DFT results

CaPdRuGe2 in I-4m2; GGA-PBEsol (remark: without LO-TO splitting); highest phonon wavenumber at q = 0 (without LO–TO splitting) 262 cm-1
Sr4SbPBr2 in I-4m2; WC (remark: doubtful: it includes the strain energy of another functional's geometry); mixing energy relative to Sr2SbBr and Sr2PBr in the I41/amd structure 13.22 meV/atom